Simulation summary

According to r2SCAN+rVV10//rev-vdW-DF2, the formation of CH3O* and H* from CH3OH* on the Ru(10-15) slab with EtCp preadsorbed at a surface density of 1.8 nm⁻² (periodic surface cell of 1.69 square nanometres) (remark: the same calculation in rev-vdW-DF2 missed its lab check on clean surfaces' barriers; any barrier to entering the layer is left out) has an apparent activation barrier, referenced to the gas-phase reactant of -0.41 eV.
According to rev-vdW-DF2, CO(ads) → C(ads) + O(ads) on Rh(211) covered with 5.6 C atoms nm⁻² (periodic surface cell of 1.07 square nanometres) (remark: this method missed its lab check on clean surfaces' barriers; the layer has a lower arrangement that the search missed; the layer rearranges into a lower form than its reference) has an apparent activation barrier, referenced to the gas-phase reactant of 0.51 eV and a change in apparent activation energy relative to the clean surface, both measured from the gas phase of 0.98 eV.